Calculated properties

RPA@r2SCAN predicts that trigonal Ni2Sn3 (#164) has an E_f of -0.07 eV atom⁻¹. PBEsol gives rhombohedral TiBiO3 (#167) an E_f of -2.10 eV atom⁻¹.